DFT results

- VOCl (Pmmn): r2SCAN+rVV10 magnetic moment 0.00 μB/atom
- BaFe₂O₄ (C2, no. 5): r2SCAN+rVV10 magnetic moment 0.00 μB/atom
- SrEu2Cl6 (P-3m1): r2SCAN (remark: the magnetic order is undecided) magnetic moment 1.56 μB/atom
- Ba₃I₃Rh (I4₁32, no. 214): r2SCAN magnetic moment 0.00 μB/atom
- Be₂FeSi₂ (C2/m, no. 12): r2SCAN (remark: the magnetic order is undecided) magnetic moment 0.17 μB/atom
- CaHg₂ (Fd-3m, no. 227): PBE magnetic moment 0.00 μB/atom
- Mn2FeBe3 (P63/mmc): r2SCAN magnetic moment 0.00 μB/atom
- Ba₄CoOS₄ (P4/nmm, no. 129): r2SCAN magnetic moment 0.00 μB/atom
- CaPd2Ge2 (P4/nmm): r2SCAN magnetic moment 0.00 μB/atom
- FeIr2Zn (Fm-3m): r2SCAN magnetic moment 1.06 μB/atom
- CeRh2Ge2 (I4/mmm): r2SCAN magnetic moment 0.00 μB/atom
- CrCuS₃Sr (Cmcm, no. 63): r2SCAN magnetic moment 0.50 μB/atom